PW91 gives monoclinic MoCr7N8 (Cm) (remark: doubtful) an electronic density of states near the Fermi level (within about 0.4 eV) of 0.635 states/eV per atom. LDA gives TiPt3SSe7 (Pm) (at 4 GPa) (remark: doubtful) an electronic density of states near the Fermi level (within about 0.4 eV) of 0.272 states/eV per atom. LDA+U gives monoclinic Ti2NbMoO8 (C2/m) (under 8 GPa) an electronic density of states near the Fermi level (within about 0.4 eV) of 0.234 states/eV per atom, a spin polarization near the Fermi level of 12.93 % and a largest on-site spin moment of 1.639 μB. TPSS gives TiTa2NbO8 (Immm) (at 6 GPa) an electronic density of states near the Fermi level (within about 0.4 eV) of 0.499 states/eV per atom. PBEsol gives Mn4InAlB4 (Cmmm) (spins alternating (001) planes) an electronic density of states near the Fermi level (within about 0.4 eV) of 0.611 states/eV per atom, a largest on-site spin moment of 0.702 μB and an E − EFM (FM-initialized reference) of -11.16 meV per Mn atom. r²SCAN gives monoclinic TiWHf2O8 (Pm) (-2.4% biaxial strain in (001), no Poisson relaxation) an electronic density of states near the Fermi level (within about 0.4 eV) of 0.255 states/eV per atom, a spin polarization near the Fermi level of 58.62 % and a largest on-site spin moment of 0.891 μB. PBE gives orthorhombic TaHfSi (Pnma) an electronic density of states near the Fermi level (within about 0.4 eV) of 0.501 states/eV per atom. BLYP predicts that trigonal Sn6In3CuAu2 (P3m1) (+0.8% biaxial strain parallel to (0001)) has an electronic density of states near the Fermi level (within about 0.4 eV) of 0.444 states/eV per atom.